Within OFR2, a (100) film of YCu2Si2 (about 8 Å thick, with Au for the outermost Cu) is found to have a density of states within about 0.2 eV of the Fermi energy of 0.453 states/eV per atom.

Within GGA-PBEsol, the (11-20) face of Ni2Mo [P6/mmm] (10.1 Å thick) is found to have a density of states within about 0.2 eV of the Fermi energy of 1.180 states/eV per atom.

The (010) face of Ga5Ru6Ta [Cmmm] (12.8 Å thick) was studied in rMS-RPBEl, where its density of states within about 0.2 eV of the Fermi energy equals 0.791 states/eV per atom.

The (311) face of L12 AlPt3 (4.7 Å thick) was studied in HISS, where its density of states within about 0.2 eV of the Fermi energy equals 0.309 states/eV per atom.

Within r²SCAN, the (11-20) face of NiCoFe3 [R3m] (4.9 Å thick) (remark: not the ground state) is found to have a density of states within about 0.2 eV of the Fermi energy of 0.763 states/eV per atom, a near-E_F spin polarization of -60.64 % and a highest spin magnetic moment among all atomic sites of 3.160 μ_B.

Within PBEsol+SOC, Pd2CoFe [I4/mmm] is found to have a density of states within about 0.2 eV of the Fermi energy of 0.773 states/eV per atom, a highest spin magnetic moment among all atomic sites of 2.974 μ_B and a highest atom-resolved orbital moment m_L in absolute value of 0.097 μ_B.

Within vdW-DF2, TiHf2N [Immm] is found to have a density of states within about 0.2 eV of the Fermi energy of 0.660 states/eV per atom and an average electron speed at the Fermi level of 3.132 10⁵ m/s.

The (10-10) face of Zn3ZrY2 [P-3m1] (16.8 Å thick) was studied in HISS, where its density of states within about 0.2 eV of the Fermi energy equals 0.601 states/eV per atom.